Simulation summary

AlCo₂Zr₂ in Cmmm; DFT-r2SCAN; states at the Fermi level 0.49 per eV per atom
Cd₃Lu in Cmcm; DFT-r2SCAN; states at the Fermi level 0.38 per eV per atom
In₄Ag₃PtBa₂ in P-4m2; DFT-r2SCAN; states at the Fermi level 0.55 per eV per atom
PdBiSb in P213; DFT-r2SCAN; states at the Fermi level 0.35 per eV per atom